Computed values

TaPtSe4 (space group P2/m, monoclinic) | PBE+D3(BJ) | mean density of states in a window of roughly ±0.2 eV centred on EF 0.551 states/eV per atom
Pb2Se2VO8Cl (space group P2_1, monoclinic), at 2 gigapascals | r²SCAN | mh* (harmonic average over directions) 3.634 m0
hexagonal WC, (0001) in-plane biaxial strain of -0.5% | GGA-PBE (remark: without LO-TO splitting) | highest optical phonon frequency at Γ 609 cm^-1
β-Li2SO4, uniaxially strained by -2.25% along [010] | r²SCAN (remark: doubtful) | mh* (harmonic average over directions) 5.834 m0
HfW3Mo2N6 (space group C2/m), -3.6% biaxial strain in the (001) plane | rev-vdW-DF2 | calculated E_gap 0.00 eV
Sr2BiFeO6 (space group Fm-3m, cubic) | r²SCAN (remark: not the ground state) | calculated E_gap 0.00 eV
ZrTiGe2Si2 (space group F222, orthorhombic), (001) in-plane biaxial strain of +1.5% | PET-OMat-S (machine-learned potential) | strain energy per atom 5.049 meV atom⁻¹ | mean in-plane normal stress in the tension-positive convention 3.209 GPa
LaAlO3 (space group Imma, orthorhombic), (001) in-plane biaxial strain of +1.2% | r2SCAN+D4 | strain energy per atom 3.892 meV atom⁻¹ | mean in-plane normal stress in the tension-positive convention 5.266 GPa